First-principles data

[optB88-vdW//rev-vdW-DF2] AlH3(N(CH3)3) adsorbed on Ir(111) precovered with 11.6 Al per nm², 1.03 nm² of surface per periodic cell (remark: the same calculation in rev-vdW-DF2 missed its lab check on clean surfaces; the surface itself rearranges; an adsorbed state may be short-lived; it may split as it lands; the search may have missed a lower arrangement of the layer): adsorption energy penalty vs. the clean surface (positive = weaker binding) = 2.86 eV
[rev-vdW-DF2] Rh(cyclo[CCHCHCHCH])(cod) adsorbed on Rh(211), cod: 1,5-cyclooctadiene: shortest bond from adsorbate Rh to surface Rh = 2.66 Å, shortest interfacial C–Rh bond, adsorbate C to surface Rh = 2.08 Å, shortest interfacial H–Rh bond, adsorbate H to surface Rh = 2.01 Å, longest rhodium-carbon bond length in the adsorbate = 2.26 Å, maximum C-C bond length within the adsorbate = 1.55 Å